DFT results

B2 Hf1 Mn3 (P6/mmm) was studied in DFT-r2SCAN, where its quadrupole coupling size (Mn) equals 61.3 MHz, its highest NQR line (Mn) equals 17.7 MHz, its field gradient Vzz (B) equals -0.80 ×10²¹ V/m², its field gradient's asymmetry (B) equals 0.00, its quadrupole coupling size (B) equals 0.783 MHz and its highest NQR line (B) equals 0.392 MHz.